Relaxed structures from a DFT study of these cases:
- C in place of one Ti atom 0.4 Å below the Si/Ti-terminated TiSi(210) surface; axes b < c < a
- C in place of one Ti atom 0.8 Å below the Si/Ti-terminated TiSi(210) surface; axes b < c < a
- C in place of one Ti atom 3.1 Å below the Si/Ti-terminated TiSi(210) surface; axes b < c < a
- C in place of one Ti atom 5.1 Å below the Si/Ti-terminated TiSi(210) surface; axes b < c < a

They can include metastable forms, forms that only their symmetry keeps from distorting, and reference structures, such as a clean host or a free molecule. Many lattices were held, and may come from another functional. Learned potentials proposed many of the starting structures, and made any amorphous part.

A slab (1 C, 40 Si and 39 Ti atoms), relaxed in rev-vdW-DF2 with the first 24 atoms held:
80
Lattice="10.9641 0 0 -4.5495 8.8918 0 0 0 24" pbc="T T F"
Si 2.249 3.132 5.5
Si 7.063 4.437 5.5
Si -0.026 7.578 5.5
Si 4.788 8.883 5.5
Ti 0.701 1.08 5.642
Ti 4.493 4.382 5.642
Ti -1.574 5.526 5.642
Ti 2.218 8.828 5.642
Ti 3.853 1.25 6.136
Ti 8.75 2.393 6.136
Ti 1.578 5.696 6.136
Ti 6.475 6.839 6.136
Si 6.18 2.338 6.278
Si 0.03 3.644 6.278
Si 3.905 6.785 6.278
Si -2.245 8.089 6.278
Si -0.157 1.901 7.926
Si 4.657 3.206 7.926
Si -2.432 6.347 7.926
Si 2.382 7.652 7.926
Ti 2.087 3.151 8.068
Ti 6.984 4.295 8.068
Ti -0.188 7.597 8.068
Ti 4.709 8.741 8.068
Ti 1.446 0.034 8.574
Ti 6.346 1.15 8.576
Ti -0.833 4.48 8.575
Ti 4.072 5.598 8.58
Si 3.777 1.105 8.737
Si 8.586 2.41 8.685
Si 1.495 5.562 8.705
Si 6.316 6.851 8.685
Si 8.399 0.688 10.351
Si 2.268 1.984 10.4
Si 6.133 5.126 10.36
Si -0.012 6.448 10.377
Ti -0.313 1.945 10.459
Ti 4.584 3.077 10.497
Ti -2.589 6.366 10.475
Ti 2.319 7.516 10.499
Ti 5.45 7.681 10.934
Ti 7.759 3.246 10.964
Ti 1.686 4.398 10.992
Si 6.182 1.198 11.142
Si -0.867 4.333 11.13
Si -3.178 8.779 11.123
Ti -0.626 8.838 11.102
Si 3.926 5.634 11.157
Si -0.227 0.776 12.655
Si -2.394 5.177 12.729
Si 3.745 3.856 12.775
Si 1.449 8.356 12.767
Ti 8.22 0.723 12.942
Ti 5.977 5.143 12.952
Ti -0.103 6.325 12.985
Ti 2.113 1.752 13.102
Ti -3.016 7.542 13.311
Ti 5.387 2.025 13.431
Ti -0.688 3.164 13.43
Si 7.673 3.161 13.535
Ti 3.077 6.471 13.458
Si 5.38 7.607 13.499
Si 1.55 4.39 13.56
Si 3.789 0.012 13.87
C 1.947 0.201 14.653
Ti -0.039 0.684 15.155
Ti -2.359 5.143 15.236
Ti 3.715 4.012 15.279
Ti 1.452 8.403 15.278
Si 4.015 8.406 15.409
Si 1.446 2.826 15.463
Si 6.306 3.949 15.481
Si -0.758 7.148 15.517
Ti 5.702 6.398 15.64
Ti 7.966 1.954 15.674
Ti 0.811 5.295 15.754
Si -3.056 7.68 15.94
Si 5.253 1.899 16.028
Si -0.805 3.193 16.103
Si 3.09 6.348 16.137

A slab (1 C, 40 Si and 39 Ti atoms), relaxed in rev-vdW-DF2 with the first 24 atoms held:
80
Lattice="10.9641 0 0 -4.5495 8.8918 0 0 0 24" pbc="T T F"
Si 2.249 3.132 5.5
Si 7.063 4.437 5.5
Si -0.026 7.578 5.5
Si 4.788 8.883 5.5
Ti 0.701 1.08 5.642
Ti 4.493 4.382 5.642
Ti -1.574 5.526 5.642
Ti 2.218 8.828 5.642
Ti 3.853 1.25 6.136
Ti 8.75 2.393 6.136
Ti 1.578 5.696 6.136
Ti 6.475 6.839 6.136
Si 6.18 2.338 6.278
Si 0.03 3.644 6.278
Si 3.905 6.785 6.278
Si -2.245 8.089 6.278
Si -0.157 1.901 7.926
Si 4.657 3.206 7.926
Si -2.432 6.347 7.926
Si 2.382 7.652 7.926
Ti 2.087 3.151 8.068
Ti 6.984 4.295 8.068
Ti -0.188 7.597 8.068
Ti 4.709 8.741 8.068
Ti 1.444 0.032 8.58
Ti 6.351 1.148 8.552
Ti -0.836 4.477 8.577
Ti 4.073 5.596 8.56
Si 3.771 1.107 8.716
Si 8.591 2.407 8.694
Si 1.49 5.561 8.698
Si 6.315 6.856 8.694
Si 8.416 0.672 10.359
Si 2.266 1.981 10.395
Si 6.131 5.128 10.356
Si -0.023 6.439 10.379
Ti -0.315 1.928 10.503
Ti 4.591 3.066 10.485
Ti -2.593 6.378 10.5
Ti 2.297 7.511 10.493
Ti 7.741 3.238 10.968
Ti 1.671 4.394 10.971
Ti 5.474 7.687 10.967
Ti -0.616 8.844 11.034
Si 6.204 1.172 11.087
Si -0.891 4.334 11.14
Si 3.916 5.662 11.115
Si -3.17 8.774 11.15
Si 3.716 3.931 12.695
Si -0.129 0.758 12.774
Si -2.422 5.216 12.752
Si 1.432 8.348 12.753
Ti 5.958 5.138 12.947
Ti 8.237 0.693 12.956
Ti -0.107 6.27 12.993
Ti 2.256 1.818 13.095
Ti 5.438 2.054 13.32
Ti -0.737 3.158 13.426
Ti 3.017 6.451 13.415
Ti -3.032 7.58 13.431
Si 7.684 3.154 13.53
Si 1.519 4.328 13.55
Si 5.335 7.578 13.534
Si -0.766 8.822 13.739
C 3.842 1.646 14.595
Ti 3.567 3.738 15.192
Ti -0.271 0.604 15.267
Ti -2.506 5.076 15.261
Ti 1.376 8.246 15.254
Si 6.169 3.862 15.393
Si 1.22 2.663 15.482
Si -0.973 7.137 15.51
Si 3.908 8.294 15.469
Ti 7.82 1.828 15.629
Ti 0.646 5.218 15.71
Ti 5.594 6.291 15.661
Si 5.124 1.749 16.022
Si -3.24 7.57 16.043
Si -0.997 3.153 16.097
Si 2.988 6.173 16.073

A slab (1 C, 40 Si and 39 Ti atoms), relaxed in rev-vdW-DF2 with the first 24 atoms held:
80
Lattice="10.9641 0 0 -4.5495 8.8918 0 0 0 24" pbc="T T F"
Si 2.249 3.132 5.5
Si 7.063 4.437 5.5
Si -0.026 7.578 5.5
Si 4.788 8.883 5.5
Ti 0.701 1.08 5.642
Ti 4.493 4.382 5.642
Ti -1.574 5.526 5.642
Ti 2.218 8.828 5.642
Ti 3.853 1.25 6.136
Ti 8.75 2.393 6.136
Ti 1.578 5.696 6.136
Ti 6.475 6.839 6.136
Si 6.18 2.338 6.278
Si 0.03 3.644 6.278
Si 3.905 6.785 6.278
Si -2.245 8.089 6.278
Si -0.157 1.901 7.926
Si 4.657 3.206 7.926
Si -2.432 6.347 7.926
Si 2.382 7.652 7.926
Ti 2.087 3.151 8.068
Ti 6.984 4.295 8.068
Ti -0.188 7.597 8.068
Ti 4.709 8.741 8.068
Ti 1.441 0.026 8.555
Ti 6.348 1.155 8.58
Ti -0.831 4.475 8.572
Ti 4.079 5.6 8.576
Si 3.777 1.111 8.689
Si 8.591 2.407 8.699
Si 1.503 5.553 8.707
Si 6.315 6.847 8.698
Si 2.252 1.958 10.316
Si 8.397 0.682 10.365
Si 6.123 5.111 10.371
Si -0.008 6.42 10.361
Ti -0.322 1.915 10.483
Ti -2.592 6.349 10.484
Ti 2.322 7.508 10.497
Ti 4.541 3.081 10.56
Ti 7.756 3.248 10.985
Ti 1.708 4.353 11.002
Ti 5.459 7.682 10.972
Ti -0.604 8.838 10.965
Si -0.875 4.322 11.137
Si -3.179 8.746 11.106
Si 6.184 1.223 11.161
Si 3.931 5.62 11.163
Si -0.159 0.745 12.731
Si 1.486 8.333 12.734
Ti 2.16 1.775 12.844
Si -2.399 5.218 12.755
Ti -0.098 6.294 12.935
Ti 8.245 0.725 12.966
Si 3.759 3.925 13.028
Ti 5.985 5.163 12.962
Ti -0.674 3.162 13.43
Ti 3.085 6.491 13.438
Ti -2.988 7.621 13.43
Si 1.52 4.473 13.538
Si 5.388 7.594 13.547
Si -0.712 8.741 13.511
Ti 5.312 2.002 13.561
Si 7.669 3.168 13.561
C 3.328 2.544 14.36
Ti -0.094 0.685 15.248
Ti 1.409 8.404 15.232
Si 1.448 2.83 15.308
Ti -2.38 5.101 15.271
Si 6.244 3.923 15.421
Si -0.887 7.206 15.44
Si 3.99 8.415 15.43
Ti 3.134 0.99 15.618
Ti 7.986 1.951 15.715
Ti 0.742 5.319 15.727
Ti 5.688 6.415 15.713
Si -0.831 3.231 16.116
Si 3.086 6.33 16.086
Si -3.111 7.687 16.094
Si 5.51 1.801 16.281

A slab (1 C, 40 Si and 39 Ti atoms), relaxed in rev-vdW-DF2 with the first 24 atoms held:
80
Lattice="10.9641 0 0 -4.5495 8.8918 0 0 0 24" pbc="T T F"
Si 2.249 3.132 5.5
Si 7.063 4.437 5.5
Si -0.026 7.578 5.5
Si 4.788 8.883 5.5
Ti 0.701 1.08 5.642
Ti 4.493 4.382 5.642
Ti -1.574 5.526 5.642
Ti 2.218 8.828 5.642
Ti 3.853 1.25 6.136
Ti 8.75 2.393 6.136
Ti 1.578 5.696 6.136
Ti 6.475 6.839 6.136
Si 6.18 2.338 6.278
Si 0.03 3.644 6.278
Si 3.905 6.785 6.278
Si -2.245 8.089 6.278
Si -0.157 1.901 7.926
Si 4.657 3.206 7.926
Si -2.432 6.347 7.926
Si 2.382 7.652 7.926
Ti 2.087 3.151 8.068
Ti 6.984 4.295 8.068
Ti -0.188 7.597 8.068
Ti 4.709 8.741 8.068
Ti 1.446 0.035 8.572
Ti 6.349 1.151 8.576
Ti -0.835 4.477 8.572
Ti 4.071 5.599 8.585
Si 3.773 1.12 8.706
Si 8.591 2.409 8.695
Si 1.495 5.553 8.707
Si 6.314 6.862 8.684
Si 6.13 5.123 10.31
Si 8.41 0.681 10.361
Si 2.272 1.998 10.379
Si -0.007 6.423 10.369
Ti -0.308 1.929 10.483
Ti 4.585 3.081 10.55
Ti -2.592 6.365 10.496
Ti 2.325 7.5 10.491
Ti 7.746 3.247 10.969
Ti 1.689 4.395 11.015
Ti 5.468 7.684 10.956
Ti -0.593 8.832 10.98
Si 6.199 1.186 11.144
Si -0.882 4.326 11.134
Si -3.163 8.782 11.129
Si 3.931 5.615 11.18
Si -0.145 0.795 12.734
Si 1.493 8.283 12.747
Si -2.376 5.227 12.769
Ti 6.062 5.219 12.825
Ti 8.223 0.72 12.945
Ti 2.182 1.81 12.947
Si 3.767 3.862 12.967
Ti -0.087 6.27 12.955
Ti -0.746 3.164 13.438
Ti -3.018 7.609 13.422
Ti 5.372 1.942 13.454
Si 7.638 3.165 13.528
Ti 3.13 6.39 13.532
Si 5.369 7.669 13.519
Si -0.736 8.793 13.54
Si 1.504 4.369 13.595
C 4.702 4.763 14.384
Ti -0.235 0.672 15.24
Ti 1.325 8.313 15.233
Ti -2.532 5.073 15.282
Si 1.297 2.781 15.403
Si 6.075 3.843 15.396
Si -1.01 7.165 15.442
Si 3.9 8.383 15.433
Ti 5.483 6.271 15.546
Ti 2.918 0.812 15.688
Ti 7.805 1.899 15.677
Ti 0.636 5.302 15.727
Si -0.964 3.179 16.089
Si -3.269 7.63 16.072
Si 5.286 1.7 16.166
Si 2.925 6.393 16.228

A slab (1 C, 40 Si and 39 Ti atoms), relaxed in rev-vdW-DF2 with the first 24 atoms held:
80
Lattice="10.9641 0 0 -4.5495 8.8918 0 0 0 24" pbc="T T F"
Si 2.249 3.132 5.5
Si 7.063 4.437 5.5
Si -0.026 7.578 5.5
Si 4.788 8.883 5.5
Ti 0.701 1.08 5.642
Ti 4.493 4.382 5.642
Ti -1.574 5.526 5.642
Ti 2.218 8.828 5.642
Ti 3.853 1.25 6.136
Ti 8.75 2.393 6.136
Ti 1.578 5.696 6.136
Ti 6.475 6.839 6.136
Si 6.18 2.338 6.278
Si 0.03 3.644 6.278
Si 3.905 6.785 6.278
Si -2.245 8.089 6.278
Si -0.157 1.901 7.926
Si 4.657 3.206 7.926
Si -2.432 6.347 7.926
Si 2.382 7.652 7.926
Ti 2.087 3.151 8.068
Ti 6.984 4.295 8.068
Ti -0.188 7.597 8.068
Ti 4.709 8.741 8.068
Ti 1.438 0.029 8.583
Ti 6.349 1.152 8.555
Ti -0.833 4.478 8.582
Ti 4.075 5.596 8.555
Si 3.764 1.117 8.699
Si 8.592 2.411 8.696
Si 1.493 5.552 8.708
Si 6.316 6.852 8.694
Si 6.142 5.116 10.35
Si 8.408 0.682 10.354
Si 2.254 1.987 10.383
Si -0.01 6.43 10.387
Ti -0.316 1.937 10.501
Ti 4.562 3.073 10.507
Ti -2.589 6.374 10.501
Ti 2.327 7.5 10.484
Ti 7.754 3.25 10.972
Ti 1.667 4.394 11.006
Ti 5.457 7.678 10.971
Ti -0.612 8.839 10.973
Si 6.19 1.219 11.103
Si 3.934 5.58 11.104
Si -0.892 4.331 11.153
Si -3.177 8.778 11.151
Si 1.43 8.378 12.676
Si -0.149 0.796 12.764
Si -2.398 5.226 12.785
Ti 8.217 0.706 12.942
Si 3.771 3.922 12.895
Ti 5.99 5.174 12.935
Ti 2.194 1.833 12.982
Ti -0.038 6.269 13.029
Ti 3.134 6.542 13.286
Ti 5.338 1.967 13.413
Si 7.634 3.144 13.531
Ti -0.73 3.184 13.466
Ti -3.016 7.607 13.452
Si 5.393 7.615 13.521
Si -0.75 8.78 13.554
Si 1.555 4.35 13.652
C 1.681 6.022 14.605
Ti 1.306 8.198 15.169
Ti -0.257 0.602 15.268
Si 6.084 3.831 15.301
Ti -2.513 5.024 15.296
Si 3.874 8.336 15.39
Si 1.243 2.729 15.465
Si -1.048 7.163 15.51
Ti 5.601 6.341 15.622
Ti 2.896 0.801 15.698
Ti 7.794 1.859 15.672
Ti 0.47 5.185 15.933
Si 2.993 6.149 16.017
Si 5.275 1.692 16.052
Si -1.033 3.066 16.132
Si -3.257 7.628 16.147

A slab (1 C, 40 Si and 39 Ti atoms), relaxed in rev-vdW-DF2 with the first 24 atoms held:
80
Lattice="10.9641 0 0 -4.5495 8.8918 0 0 0 24" pbc="T T F"
Si 2.249 3.132 5.5
Si 7.063 4.437 5.5
Si -0.026 7.578 5.5
Si 4.788 8.883 5.5
Ti 0.701 1.08 5.642
Ti 4.493 4.382 5.642
Ti -1.574 5.526 5.642
Ti 2.218 8.828 5.642
Ti 3.853 1.25 6.136
Ti 8.75 2.393 6.136
Ti 1.578 5.696 6.136
Ti 6.475 6.839 6.136
Si 6.18 2.338 6.278
Si 0.03 3.644 6.278
Si 3.905 6.785 6.278
Si -2.245 8.089 6.278
Si -0.157 1.901 7.926
Si 4.657 3.206 7.926
Si -2.432 6.347 7.926
Si 2.382 7.652 7.926
Ti 2.087 3.151 8.068
Ti 6.984 4.295 8.068
Ti -0.188 7.597 8.068
Ti 4.709 8.741 8.068
Ti 1.446 0.035 8.576
Ti 6.349 1.146 8.569
Ti -0.834 4.47 8.584
Ti 4.076 5.601 8.574
Si 3.771 1.113 8.693
Si 8.597 2.379 8.696
Si 1.495 5.561 8.7
Si 6.319 6.86 8.688
Si 2.275 1.976 10.381
Si 6.118 5.141 10.352
Si -0.007 6.424 10.373
Si 8.438 0.718 10.471
Ti -0.287 1.927 10.482
Ti 4.587 3.067 10.481
Ti -2.587 6.369 10.491
Ti 2.305 7.525 10.487
Ti 7.741 3.293 10.916
Ti 1.685 4.392 10.98
Ti 5.496 7.695 10.96
Ti -0.559 8.835 10.962
Si 3.912 5.662 11.148
Si -3.14 8.782 11.148
Si 6.228 1.224 11.153
Si -0.881 4.32 11.161
Si -0.3 0.755 12.739
Si 3.738 3.866 12.735
Si -2.411 5.256 12.764
Si 1.639 8.414 12.813
Ti 5.968 5.151 12.939
Ti 2.157 1.772 12.98
Ti -0.046 6.265 12.956
Ti 5.345 2.028 13.436
Si 7.601 3.189 13.44
Ti -0.762 3.129 13.517
Ti 3.067 6.397 13.477
Si 5.36 7.552 13.491
Ti -3.02 7.653 13.473
Si -0.663 8.769 13.53
Si 1.55 4.315 13.555
C 9.391 1.205 14.148
Ti -0.035 0.606 15.34
Ti 3.68 3.903 15.251
Ti -2.399 5.068 15.256
Ti 1.381 8.345 15.293
Si 6.262 3.938 15.419
Si -0.891 7.164 15.429
Si 3.965 8.319 15.397
Ti 8.057 1.888 15.462
Si 1.381 2.736 15.486
Ti 5.655 6.399 15.647
Ti 3.04 0.822 15.692
Ti 0.746 5.281 15.72
Si 5.337 1.839 16.074
Si -0.829 3.257 16.25
Si 3.05 6.238 16.173
Si -3.092 7.564 16.158

A slab (1 C, 40 Si and 39 Ti atoms), relaxed in rev-vdW-DF2 with the first 24 atoms held:
80
Lattice="10.9641 0 0 -4.5495 8.8918 0 0 0 24" pbc="T T F"
Si 2.249 3.132 5.5
Si 7.063 4.437 5.5
Si -0.026 7.578 5.5
Si 4.788 8.883 5.5
Ti 0.701 1.08 5.642
Ti 4.493 4.382 5.642
Ti -1.574 5.526 5.642
Ti 2.218 8.828 5.642
Ti 3.853 1.25 6.136
Ti 8.75 2.393 6.136
Ti 1.578 5.696 6.136
Ti 6.475 6.839 6.136
Si 6.18 2.338 6.278
Si 0.03 3.644 6.278
Si 3.905 6.785 6.278
Si -2.245 8.089 6.278
Si -0.157 1.901 7.926
Si 4.657 3.206 7.926
Si -2.432 6.347 7.926
Si 2.382 7.652 7.926
Ti 2.087 3.151 8.068
Ti 6.984 4.295 8.068
Ti -0.188 7.597 8.068
Ti 4.709 8.741 8.068
Ti 1.441 0.032 8.586
Ti 6.343 1.145 8.561
Ti -0.835 4.474 8.579
Ti 4.073 5.597 8.583
Si 3.769 1.11 8.698
Si 8.594 2.379 8.7
Si 1.494 5.562 8.704
Si 6.316 6.855 8.687
Si 2.273 1.975 10.376
Si 6.13 5.13 10.357
Si -0.003 6.444 10.382
Si 8.44 0.711 10.479
Ti -0.29 1.943 10.471
Ti 4.586 3.063 10.483
Ti -2.586 6.388 10.488
Ti 2.323 7.514 10.483
Ti 7.758 3.28 10.932
Ti 5.493 7.678 10.949
Ti 1.697 4.386 10.983
Ti -0.576 8.85 10.989
Si 6.226 1.218 11.138
Si -0.874 4.34 11.139
Si 3.923 5.64 11.165
Si -3.172 8.8 11.17
Si -0.307 0.788 12.733
Si 3.788 3.823 12.771
Si -2.4 5.257 12.754
Si 1.597 8.345 12.791
Ti 5.985 5.15 12.943
Ti 2.176 1.788 12.975
Ti -0.044 6.277 12.986
Ti -0.698 3.209 13.438
Ti -3.017 7.617 13.446
Ti 5.446 1.928 13.503
Si 7.677 3.189 13.461
Ti 3.078 6.402 13.477
Si 5.362 7.589 13.486
Si 1.574 4.33 13.555
Si -0.706 8.759 13.559
C 7.137 0.271 14.213
Ti -0.202 0.618 15.266
Ti 3.601 3.881 15.281
Ti -2.505 5.053 15.255
Ti 7.814 1.779 15.45
Si 6.191 3.873 15.406
Ti 1.2 8.259 15.409
Si 1.303 2.706 15.452
Si -1.042 7.111 15.463
Si 3.913 8.301 15.463
Ti 5.567 6.32 15.6
Ti 2.925 0.787 15.695
Ti 0.636 5.219 15.703
Si -0.973 3.122 16.065
Si -3.26 7.604 16.112
Si 5.207 1.837 16.196
Si 2.946 6.236 16.162

A slab (1 C, 40 Si and 39 Ti atoms), relaxed in rev-vdW-DF2 with the first 24 atoms held:
80
Lattice="10.9641 0 0 -4.5495 8.8918 0 0 0 24" pbc="T T F"
Si 2.249 3.132 5.5
Si 7.063 4.437 5.5
Si -0.026 7.578 5.5
Si 4.788 8.883 5.5
Ti 0.701 1.08 5.642
Ti 4.493 4.382 5.642
Ti -1.574 5.526 5.642
Ti 2.218 8.828 5.642
Ti 3.853 1.25 6.136
Ti 8.75 2.393 6.136
Ti 1.578 5.696 6.136
Ti 6.475 6.839 6.136
Si 6.18 2.338 6.278
Si 0.03 3.644 6.278
Si 3.905 6.785 6.278
Si -2.245 8.089 6.278
Si -0.157 1.901 7.926
Si 4.657 3.206 7.926
Si -2.432 6.347 7.926
Si 2.382 7.652 7.926
Ti 2.087 3.151 8.068
Ti 6.984 4.295 8.068
Ti -0.188 7.597 8.068
Ti 4.709 8.741 8.068
Ti 1.47 0.052 8.574
Ti 6.361 1.153 8.572
Ti -0.835 4.477 8.586
Ti 4.08 5.601 8.569
Si 3.788 1.112 8.706
Si 8.593 2.39 8.726
Si 1.495 5.564 8.7
Si 6.329 6.905 8.766
Si 6.118 5.101 10.31
Si 8.522 0.586 10.406
Si 2.291 1.967 10.372
Si -0.024 6.445 10.373
Ti -0.276 1.963 10.48
Ti 4.607 3.062 10.482
Ti 2.29 7.523 10.479
Ti -2.648 6.359 10.568
Ti 7.778 3.273 10.98
Ti 1.738 4.4 10.971
Ti -0.619 8.852 11.001
Si 6.251 1.203 11.122
Si -3.376 8.717 11.107
Si -0.832 4.337 11.155
Si 4.001 5.756 11.152
C 6.812 7.132 11.97
Si 3.804 3.922 12.724
Si -0.139 0.935 12.761
Si -2.285 5.209 12.816
Si 1.539 8.353 12.756
Ti 6.092 5.222 12.87
Ti 8.281 0.757 12.969
Ti 2.246 1.796 12.96
Ti -0.002 6.296 12.973
Si 5.419 7.648 13.247
Ti 5.411 2.046 13.417
Ti 3.126 6.476 13.449
Ti -0.659 3.245 13.485
Si 1.628 4.363 13.546
Ti -2.876 7.636 13.537
Si 7.715 3.177 13.553
Si -0.629 8.825 13.569
Ti -0.083 0.609 15.224
Ti 3.696 3.945 15.241
Ti -2.378 5.116 15.302
Ti 1.431 8.4 15.279
Si 1.409 2.75 15.447
Si 6.277 3.97 15.42
Si 4.018 8.394 15.422
Ti 5.719 6.441 15.535
Si -0.846 7.204 15.502
Ti 3.042 0.858 15.717
Ti 7.973 1.934 15.684
Ti 0.79 5.299 15.7
Si 5.343 1.88 16.097
Si -0.825 3.204 16.132
Si 3.104 6.311 16.097
Si -3.099 7.657 16.185

A slab (1 C, 40 Si and 39 Ti atoms), relaxed in rev-vdW-DF2 with the first 24 atoms held:
80
Lattice="10.9641 0 0 -4.5495 8.8918 0 0 0 24" pbc="T T F"
Si 2.249 3.132 5.5
Si 7.063 4.437 5.5
Si -0.026 7.578 5.5
Si 4.788 8.883 5.5
Ti 0.701 1.08 5.642
Ti 4.493 4.382 5.642
Ti -1.574 5.526 5.642
Ti 2.218 8.828 5.642
Ti 3.853 1.25 6.136
Ti 8.75 2.393 6.136
Ti 1.578 5.696 6.136
Ti 6.475 6.839 6.136
Si 6.18 2.338 6.278
Si 0.03 3.644 6.278
Si 3.905 6.785 6.278
Si -2.245 8.089 6.278
Si -0.157 1.901 7.926
Si 4.657 3.206 7.926
Si -2.432 6.347 7.926
Si 2.382 7.652 7.926
Ti 2.087 3.151 8.068
Ti 6.984 4.295 8.068
Ti -0.188 7.597 8.068
Ti 4.709 8.741 8.068
Ti 1.502 0.061 8.544
Ti 6.388 1.139 8.56
Ti -0.81 4.481 8.589
Ti 4.1 5.638 8.58
Si 3.818 1.123 8.703
Si 1.534 5.56 8.694
Si 8.615 2.356 8.754
Si 6.334 6.98 8.973
C 4.556 7.349 9.879
Si 2.322 1.976 10.38
Si 6.293 5.057 10.421
Si 0.056 6.45 10.371
Ti 2.396 7.514 10.443
Si 8.825 0.324 10.524
Ti -0.245 1.991 10.494
Ti 4.648 3.109 10.492
Ti -2.496 6.365 10.493
Ti 7.881 3.221 11.009
Ti 1.839 4.45 10.971
Ti -0.524 8.874 10.977
Si 6.354 1.186 11.107
Si -3.204 8.74 11.079
Si -0.773 4.363 11.167
Si 4.199 5.88 11.209
Si -0.083 0.773 12.717
Si 1.563 8.337 12.739
Si 3.817 3.901 12.751
Si -2.33 5.24 12.768
Ti 8.308 0.748 12.986
Ti 2.267 1.815 12.974
Ti 6.047 5.133 12.986
Ti 0.007 6.286 12.969
Ti 5.435 2.018 13.42
Ti -0.636 3.161 13.441
Ti -2.923 7.631 13.428
Si 5.405 7.592 13.42
Si 1.63 4.357 13.542
Ti 3.134 6.444 13.477
Si -0.642 8.812 13.534
Si 7.736 3.178 13.568
Ti -0.1 0.657 15.24
Ti 3.708 3.935 15.272
Ti -2.375 5.108 15.276
Ti 1.432 8.379 15.256
Si -0.857 7.2 15.442
Si 4.025 8.369 15.402
Si 1.418 2.751 15.453
Si 6.293 3.937 15.461
Ti 5.71 6.387 15.649
Ti 3.056 0.854 15.68
Ti 7.988 1.912 15.696
Ti 0.784 5.299 15.696
Si 5.357 1.849 16.101
Si -0.824 3.207 16.109
Si 3.081 6.299 16.13
Si -3.103 7.662 16.088
